DFT results

1. Mg(OH)2(0001) deposited on IrO2(101): r2SCAN+rVV10 (remark: this method missed its lab check) static permittivity of the film along the normal 4.20
2. SrF2(111) deposited on bcc W(110): r2SCAN+rVV10 (remark: this method missed its lab check) static permittivity of the film along the normal 6.39
3. Fm-3m MgO(100) on Pm-3m RuAl(100): r2SCAN+rVV10 (remark: this method missed its lab check) static permittivity of the film along the normal 9.85
4. Fd-3m MgAl2O4(100) on Fm-3m Ag(100): r2SCAN+rVV10 (remark: this method missed its lab check) static permittivity of the film along the normal 7.97